{"formula": "beta-In2Se3", "sg": "R-3m", "xc": "HSE06", "complexity factor of the electrons in HSE06": 3.2, "electron mass in HSE06, in the lightest direction [mₑ]": 0.21, "electron mass in HSE06, in the heaviest direction [mₑ]": 0.23, "least vertical distance from the electrons' band to the next, near its edge, in HSE06 [eV]": 2.89, "assured complexity factor of the electrons in HSE06": 3.2, "assured density-of-states mass of the electrons in HSE06 [mₑ]": 0.50}